First-principles data

Crystal; Method; Remark; Adsorption free energy in the harmonic approximation at 200 °C and 10 Pa [eV]; Adsorption free energy in the harmonic approximation at 300 °C and 10 Pa [eV]; Adsorption free energy in the harmonic approximation at 400 °C and 10 Pa [eV]
adsorbed CH3NCCH2 on the Al/Cu-terminated (001) facet of the η2 phase of CuAl (lattice parameters a > c > b); r2SCAN+rVV10//rev-vdW-DF2; the same calculation in rev-vdW-DF2 missed its lab check on binding energies; -1.40; -1.10; -0.80
Rh(CH2CHCHCH2)Cp adsorbed on Rh(100); rev-vdW-DF2; "this method missed its lab check on binding energies; an adsorbate's ring lies on the surface, and has nearly left its metal"; -2.72; -2.43; -2.14